{"compound": "LiAgTe", "space_group": "Pnma", "method": "r2SCAN", "volume per atom [Å³/atom]": 24}